Mg2CdZnO4 (Pm), -1% biaxial strain in the (001) plane
functional: DFT-PBEsol
remark: doubtful
mean clamped-ion dielectric constant: 4.160
polarization-averaged long-wavelength refractive index: 2.039

WCaBa2O6 (I4/m), (110) biaxial strain, ε_∥ = +2.4%, ε_⊥ = 0
functional: DFT-PBEsol
total (electronic + ionic) dielectric constant: 34.9